First-principles data

Crystal & Symmetry & System & Theory & Ionization potential [eV] & observed \\
\hline
(10-11) silica surface & P3121 & - & r2SCAN+rVV10 & 8.34 & SiO2 (amorphous): ionisation energy 9.4 eV \\
(100) VSI surface & C2/m & - & r2SCAN+rVV10 & 5.36 & - \\
(112) α-cesium bifluoride surface & - & - & r2SCAN & 7.26 & - \\
(001) K2NiF4-type calcium orthogermanate surface & - & - & r2SCAN & 4.67 & - \\
Mo2O3 & R-3c & (0001) surface & r2SCAN+U & 4.66 & - \\
(001) Ga2V4S7 surface & C2/m & - & r2SCAN & 4.02 & - \\
(10-11) Ba3Sb2O8 surface & R-3m & - & r2SCAN & 4.83 & - \\
(301) BeThN2 surface & I-42d & - & r2SCAN & 3.18 & - \\
(100) SnNbO3F surface & Pna21 & - & r2SCAN & 6.31 & - \\
(110) EuYBiAuO6 surface & P-1 & - & r2SCAN & 5.43 & - \\
NaZnBi & Pnma & (100) surface & r2SCAN+rVV10 & 2.85 & - \\
foordite (tin niobate) & - & (100) slab & r2SCAN & 5.45 & - \\
(10-10) nickel oxide surface & P63/mmc & - & r2SCAN+U & 5.28 & NiO (Fm-3m): ionisation energy 5.4 eV \\
(111) cubic double perovskite Ba2BiSbO6 surface & - & - & r2SCAN & 3.54 & - \\
(100) BaCuCdAlSe4 surface & I-4 & - & r2SCAN+rVV10 & 5.22 & - \\
(010) boron oxide-II surface & - & - & r2SCAN+rVV10 & 8.28 & - \\